Computed values

rhombohedral ordered LiCd0.5Zn0.5P in R3m, under biaxial strain of +2% in the (0001) plane, other dimensions fixed
functional: PBEsol
remark: without LO-TO splitting
top optical phonon: 381 cm⁻¹

cubic AgAs3 in Pm-3m
functional: r2SCAN
density of states within about 0.2 eV of the Fermi level: 0.573 states/eV per atom

tetragonal LaYPt4Pb4 in P4mm
functional: PET-MAD-S 1.6 (machine-learned potential)
volume: 24.6 Å³ per atom

trigonal ordered Sn0.2Si0.8C in P3m1, -3.6% isotropic strain within the (0001) plane
functional: PBE
volume: 10.9 Å³ per atom

orthorhombic Ba2TiSnO6 in Pmm2, -0.8% strain applied along the [001] axis
functional: PBEsol
remark: doubtful
hole mass (harmonic mean over directions): 1.104 m_e

trigonal ScCu2InO4 in P-3m1
functional: PBEsol
computed smallest direct gap: 1.063 eV

rhombohedral BiInO3 (bismuth indate) in R32, +2.25% [1-100]/[11-20] shear strain
functional: PET-OMat-S (machine-learned potential)
energy relative to the unstrained cell: 1.164 meV/atom
shear stress: 1.102 GPa

NbSSe in R3m
functional: optB88-vdW
volume: 21.4 Å³ per atom

trigonal Nb5MoC3B3 in P3m1, at a pressure of 5 GPa
functional: r2SCAN
change in volume: -1.764 %

orthorhombic GaLuO3 in Imm2
functional: HSE06
computed smallest direct gap: 4.635 eV

rhombohedral ordered In0.5Al0.5P0.5As0.5 in R3m, +3% isotropic strain within the (0001) plane
functional: optB88-vdW
remark: without LO-TO splitting
top optical phonon: 346 cm⁻¹

cubic NaBaNbBiO6 in F-43m, at a pressure of 8 GPa
functional: r2SCAN
lattice constant a: 8.232 Å
density: 6.647 g/cm³
mean distance to the nearest neighbour: 2.167 Å
shortest distance from Ba to its first shell of neighbours: 2.912 Å
longest distance from Ba to its first shell of neighbours: 2.912 Å
change in volume: -4.884 %

monoclinic ordered SnSe1.25S0.75 in Cm, -2% isotropic strain within the (010) plane
functional: LAK
mean electron mass: 0.36 electron masses

rhombohedral ordered Sc0.5Al0.5N in R-3m
functional: optB88-vdW
hole mass (harmonic mean over directions): 0.495 m_e

rhombohedral Al7P2As5 in R3m
functional: HSE06
computed smallest direct gap: 2.959 eV

Cs2CaH2Cl2 in P4/mmm
functional: r²SCAN+D3(BJ)
mean electron mass: 1.15 electron masses

La3NiO6 in Cmc21
functional: PBE+U
energy of formation: -3.15 eV per atom

rhombohedral LiAgCl2 in R-3m
functional: PBEsol
lowest optical phonon at the zone centre (negative if imaginary): 65.85 cm⁻¹
mean electronic relative permittivity: 3.708
long-wavelength refractive index (mean over directions): 1.926
birefringence (extraordinary less ordinary index): 0.204

tetragonal Li4CaSe2I2 in P4/mmm, at the lattice parameters of Li4SrSe2I2
functional: PBEsol
remark: without LO-TO splitting
top optical phonon: 406 cm⁻¹

orthorhombic AuAlTi2O6 in Pmm2, at a pressure of 10 GPa
functional: MACE-MPA-0 (machine-learned potential)
volume: 11.1 Å³ per atom

orthorhombic ZrS2 (zirconium disulfide) in Pca21, +1.5% strain applied along the [100] axis
functional: PBEsol
lowest optical phonon at the zone centre (negative if imaginary): 84.71 cm⁻¹

rhombohedral ordered In0.5Ga0.25Al0.25Sb in R3m, +2% isotropic strain within the (0001) plane
functional: PET-OMat-S (machine-learned potential)
energy relative to the unstrained cell: 6.965 meV/atom
mean in-plane stress, positive in tension: 1.627 GPa

zinc-blende indium phosphide in F-43m, -0.5% isotropic strain within the (001) plane
functional: HSE06@PBE
computed smallest direct gap: 1.117 eV
observed: unstrained InP (F-43m): band gap = 1.35 eV (300 K)

cubic NaCl (sodium chloride) in Fm-3m, at the lattice parameters of NaBr
functional: PBE
remark: without LO-TO splitting
top optical phonon: 74 cm⁻¹
observed: unstrained NaCl (cubic, Fm-3m): zone-centre TO phonon = 164 cm⁻¹

orthorhombic NbVSe4 in Cmmm
functional: MACE-MPA-0 (machine-learned potential)
remark: not the ground state
volume: 22.6 Å³ per atom

rhombohedral ordered Hg0.5Zn0.5S0.5Se0.5 in R3m
functional: RPBE
volume: 25.9 Å³ per atom

monoclinic InB7P5As3 in Cm
functional: GFN1-xTB (tight binding)
lowest optical phonon at the zone centre (negative if imaginary): -116.2 cm⁻¹

10H-zinc sulfide, -1.5% strain applied along the [11-20] axis
functional: r2SCAN
mean electron mass: 0.20 electron masses
observed: unstrained ZnS (hexagonal (C6v)): electron mass = 0.28 m_e (single crystal)

β-Ag2Te in P21/c, -0.8% biaxial strain in the (010) plane
functional: r2SCAN
remark: doubtful
density of states within about 0.4 eV of the Fermi level: 0.039 states/eV per atom

orthorhombic ordered Cd0.1Zn0.9 in Amm2, +0.75% isotropic strain within the (001) plane
functional: PBEsol
remark: doubtful: the k-mesh, or the interpolation on it, may be too coarse
density of states within about 0.2 eV of the Fermi level: 0.253 states/eV per atom

orthorhombic ordered Sn0.5Si0.5O2 in Cmmm, -1.2% isotropic strain within the (010) plane
functional: revTPSS
energy relative to the unstrained cell: 7.778 meV/atom
mean in-plane stress, positive in tension: -9.309 GPa

orthorhombic ordered Hf0.5Zr0.5NbO4 in Pmm2, -0.5% isotropic strain within the (001) plane
functional: PET-MAD-S 1.6 (machine-learned potential)
volume: 10.7 Å³ per atom